HSE run on trigonal AlSiO3 (space group P-31m) finished: E_form = -2.8 eV per atom
MACE-MPA-0 (machine-learned potential) run on rhombohedral V3Mo3Sn2 (space group R32) finished: softest optical mode frequency at q = 0 (negative if unstable) = 66.92 cm-1
HSE06+D3 run on monoclinic BiSeBr (space group P21/m) finished: volume per atom = 33 Å^3/atom
r²SCAN run on YCu2P2 (space group P-3m1) finished: volume per atom = 17 Å^3/atom
SOGGA run on face-centered cubic Pt, -0.5% equibiaxial strain in (110) finished: calculated band-gap energy = 0.0 eV [observed: unstrained Pt (Fm-3m): band gap 0 eV (a metal, no gap)]
r²SCAN run on LaPtSn3 (space group I4mm) finished: mass density = 8.884 g cm⁻³, average nearest-neighbor distance ⟨dNN⟩ = 2.800 angstrom, a-axis length = 4.893 angstrom, cell parameter along the c axis = 10.78 angstrom, average Sn-site bond length (first coordination sphere) = 2.875 angstrom
GGA-PBEsol run on monoclinic MgZn3O2S2 (space group C2) finished: isotropic aggregate VP = 5.788 km/s, vt (polycrystal) = 2.776 km/s, Debye temperature (elastic) = 374.0 K
GGA-PBEsol run on In3GaP3As (space group Pm), at 4 GPa finished: softest optical mode frequency at q = 0 (negative if unstable) = 46.80 cm-1